Crystal & Case & Method & Remark & Energy cost of releasing the etch product from the surface into the gas phase [eV] \\
\hline
bare α-Al2O3(0001) & reaction Al(HCOO)3* + 3 H* (on O) → Al vacancy holding 3 H + Al(HCOO)3(g) at a top Al atom (originally bonded to 3 O), 1.37 nm² cell & RPBE//r²SCAN+rVV10 & not checked against measurements & 4.10 \\
HfF4(100) & reaction Hf(acnac)2* + 2 F* → Hf vacancy + HfF2(acnac)2(g) (acnac = 4-iminopent-2-en-2-olate) at a top Hf atom (originally bonded to 6 F), 1.52 nm² cell & ωB97M-V//r²SCAN+rVV10 & not checked against measurements; a state may be metastable & 4.22 \\